[PBEsol] hydroxylated α-cristobalite SiO2(101) (single silanols, 4.9 OH/nm²), band of the C-H stretch of CH bonded to two C and Hf (10 modes per cell) at the reacting site after the step O-H* + HfCp2Me2 → O-Hf(C5H5)2Me* + CH4, 1.6 nm² cell (remark: not checked against measurements; the product may have lower forms; rough, from few k-points): total in-plane IR intensity per cell (both components added) = 20 km/mol